First-principles data

| formula | symmetry | system | functional | remark | result |
|---|---|---|---|---|---|
| AlB3N2Sb2 | P3m1 | - | DFT (r2SCAN) | - | density of states within about 0.2 eV of the Fermi level 0.133 states/eV per atom |
| trigonal Cu2MgO4Si | P-3m1, No. 164 | - | DFT-PBEsol | doubtful | density of states within about 0.2 eV of the Fermi level 0.328 states/eV per atom |
| orthorhombic CoCu2Sn | Pmmn, No. 59 | - | DFT-PBEsol | - | density of states within about 0.2 eV of the Fermi level 0.619 states/eV per atom |
| trigonal Co7Rh3 | P3m1, No. 156 | +2% isotropic strain within the (0001) plane | DFT (LDA) | - | density of states within about 0.2 eV of the Fermi level 1.198 states/eV per atom; spin polarisation near the Fermi level -15.06 %; largest spin moment on one atom 1.703 μB |
| rhombohedral Ta6Ti | R-3, No. 148 | +2.25% isotropic strain within the (0001) plane | DFT-PBEsol | - | density of states within about 0.2 eV of the Fermi level 1.480 states/eV per atom; mean in-plane stress, positive in tension 5.375 GPa |
| B2 AlPt | Pm-3m, No. 221 | - | DFT-PBE | - | density of states within about 0.2 eV of the Fermi level 0.341 states/eV per atom |
| rhombohedral C2NbTa | R-3m, No. 166 | -1.5% uniaxial strain parallel to [1-100] | DFT-PBEsol | - | density of states within about 0.2 eV of the Fermi level 0.332 states/eV per atom; mean Fermi velocity 7.566 10⁵ m/s; energy relative to the unstrained cell 3.970 meV/atom; uniaxial stress, positive in tension -7.691 GPa |
| hexagonal beryllium | P63/mmc, No. 194 | - | WC | - | density of states within about 0.2 eV of the Fermi level 0.056 states/eV per atom |